compound & space group & functional & result \\
\hline
Al6Ag & R-3m & PET-MAD-S 1.6 (machine-learned potential) & elastic stiffness coefficient c44 35.52 GPa; VRH Poisson's ratio 0.322; polycrystalline longitudinal sound velocity 5.886 km/s; S-wave velocity of the polycrystalline material 3.017 km/s; ΘD (elastic) 398.3 K \\
Zn3CrZr4 & P4/mmm & MACE-MPA-0 (machine-learned potential) & elastic stiffness coefficient c44 51.50 GPa; VRH Poisson's ratio 0.316; polycrystalline longitudinal sound velocity 4.786 km/s; S-wave velocity of the polycrystalline material 2.481 km/s; ΘD (elastic) 314.0 K \\
Cu3Ag2 & P4/mmm & PET-OMAD-S (machine-learned potential) & elastic stiffness coefficient c44 70.44 GPa; VRH Poisson's ratio 0.372; polycrystalline longitudinal sound velocity 4.280 km/s; S-wave velocity of the polycrystalline material 1.931 km/s; ΘD (elastic) 272.4 K \\
SrCaZrPbO6 & R3 & DFT (r2SCAN) & elastic stiffness coefficient c44 66.49 GPa; frequency of the highest optical mode at Γ in the computed cell 710.5 cm⁻¹; VRH Poisson's ratio 0.295; polycrystalline longitudinal sound velocity 6.046 km/s; S-wave velocity of the polycrystalline material 3.262 km/s; ΘD (elastic) 449.4 K \\
TiCu2MgS4 & I-4 & DFT (r2SCAN) & elastic stiffness coefficient c44 28.09 GPa; VRH Poisson's ratio 0.372; polycrystalline longitudinal sound velocity 5.517 km/s; S-wave velocity of the polycrystalline material 2.488 km/s; ΘD (elastic) 310.0 K \\
Y4MgTe5 & I4/m & PET-OMat-S (machine-learned potential) & elastic stiffness coefficient c44 11.60 GPa; VRH Poisson's ratio 0.334; polycrystalline longitudinal sound velocity 3.728 km/s; S-wave velocity of the polycrystalline material 1.861 km/s; ΘD (elastic) 202.4 K \\
Al3NiPt & P3m1 & PET-OMat-S (machine-learned potential) & elastic stiffness coefficient c44 78.97 GPa; VRH Poisson's ratio 0.269; polycrystalline longitudinal sound velocity 5.726 km/s; S-wave velocity of the polycrystalline material 3.217 km/s; ΘD (elastic) 431.2 K \\
V2Mg3O8 & R-3m & hybrid DFT (HSE06) & elastic stiffness coefficient c44 71.16 GPa; VRH Poisson's ratio 0.261; polycrystalline longitudinal sound velocity 7.836 km/s; S-wave velocity of the polycrystalline material 4.454 km/s; ΘD (elastic) 663.9 K \\